[r2SCAN molecular dynamics] bare GaAs(110) slab, recoil ejection of As from the surface, kick 25° from the outward normal at a random open azimuth to the As atom, which has 3 As-Ga bonds to the surface and is outermost, 1.35 nm² cell at 0 K, one trajectory after a recoil of 9.215 eV: sphere-integrated magnetic moment on the As after 12.41 fs = 0.00 μ_B, sphere-integrated magnetic moment on the As after 24.53 fs = 0.00 μ_B, sphere-integrated magnetic moment on the As after 38.1 fs = 0.25 μ_B, sphere-integrated magnetic moment on the As after 56 fs = 0.82 μ_B, sphere-integrated magnetic moment on the As after 75.51 fs = 0.91 μ_B, sphere-integrated magnetic moment on the As after 96.64 fs = 1.00 μ_B